Computed values

Sc3B4Se (space group P-6m2); DFT-PBEsol; bulk modulus 164 GPa
tetragonal magnesium palladium arsenide (MgPdAs) (space group I4/mmm, No. 139); DFT-PBEsol; bulk modulus 91 GPa
cubic calcium copper oxide (CaCu6O8) (space group Fm-3m, No. 225); DFT-r2SCAN; bulk modulus 141 GPa
monoclinic K-Tl-Ga-Sn compound K2TlGaSn4 (space group Cc, No. 9); DFT-r2SCAN; bulk modulus 33 GPa
CaNiO3 (space group Cmcm); DFT-r2SCAN; bulk modulus 176 GPa
tetragonal Hf-Zr-Cu-Au compound Hf3Zr3Cu2Au (space group I4mm, No. 107); DFT-r2SCAN; bulk modulus 125 GPa
cubic lithium calcium nickel hydride (LiCa4Ni3H12) (space group Im-3m, No. 229); DFT-r2SCAN; bulk modulus 82 GPa
Mg3HgPo4 (space group I-42m); r2SCAN+rVV10; bulk modulus 34 GPa
trigonal YSi3O (space group P-3m1, No. 164); DFT-r2SCAN; bulk modulus 106 GPa
orthorhombic potassium lithium oxide (KLiO) (space group Cmce, No. 64); DFT-r2SCAN; bulk modulus 40 GPa
NdCrOSeS (space group C2/m); DFT-r2SCAN; bulk modulus 108 GPa
rhombohedral cesium molybdenum oxide (CsMo2O6) (space group R3m, No. 160); r2SCAN+rVV10; bulk modulus 98 GPa